Calculated properties

According to DFT-r2SCAN, TbPt2Ge2 in P4/nmm has a states at Fermi level with spin-orbit coupling of 0.51 per eV per atom. At the r²SCAN+U level, Cr3O8 in Pnnm shows a mean Bader basin volume (Cr) of 7.2 Å³ and a mean Bader basin volume (O) of 15.6 Å³. According to r²SCAN+rVV10, Ca2SnAs2 in P4/mbm has a plasma frequency of 3.12 eV, a rms Fermi velocity of 3.65 ×10⁵ m/s, a resistivity times mean free path of 22.4 ×10⁻¹⁶ Ω m², a lowest plasma frequency of 2.84 eV, a highest plasma frequency of 3.26 eV and a resistivity times mean free path along best axis of 19.9 ×10⁻¹⁶ Ω m². At the DFT-r2SCAN level, In3Ga in P4/mmm shows a plasma frequency of 10.25 eV, a rms Fermi velocity of 15.5 ×10⁵ m/s, a resistivity times mean free path of 7.50 ×10⁻¹⁶ Ω m², a lowest plasma frequency of 10.18 eV, a highest plasma frequency of 10.39 eV and a resistivity times mean free path along best axis of 7.45 ×10⁻¹⁶ Ω m². According to r²SCAN+SOC, PbCl4 in C2/c has a valence spin splitting of 0.00 meV, a valence spin splitting coefficient α of 0.00 eV Å, a conduction spin splitting of 0.00 meV and a conduction spin splitting coefficient α of 0.00 eV Å. According to DFT-r2SCAN, TiV3Ga2C2 in P3m1 has an electrons per atom (filled shells, Ga 4p) of 2.3, a band centre from the Fermi level (filled shells, Ga 4p) of -3.33 eV, an electrons per atom (filled shells, C 2p) of 3.3 and a band centre from the Fermi level (filled shells, C 2p) of -4.44 eV. At the DFT-r2SCAN level, barium in Fddd shows an electrons per atom (filled shells, Ba 5p) of 6.0 and a band centre from the Fermi level (filled shells, Ba 5p) of -14.75 eV. According to r²SCAN+SOC, CrFe2Ir9 in P4/mmm has a magnetic anisotropy constant of -10.6 MJ/m³ and a magnetic anisotropy energy of -3.6 meV per magnetic atom. According to DFT-r2SCAN, molybdenum sesquisulfide in P2_1/m has a states at the Fermi level per eV per atom of its element (Mo 4d) of 0.65 and a states at the Fermi level per eV per atom of its element (S 3p) of 0.087. At the r²SCAN+U level, Ag2MnF5 in C2/c shows a distance to the next valence band of its spin of 0.00 eV. At the DFT-r2SCAN level, Pt12Ga3Ge in P4/mmm shows an interband ε2 (3 eV) of 20 and an interband ε2 (5 eV) of 6.6. At the DFT-r2SCAN level, Sr2YZrO6 in P2_1/c shows a net magnetic moment of 0.1 μB/atom.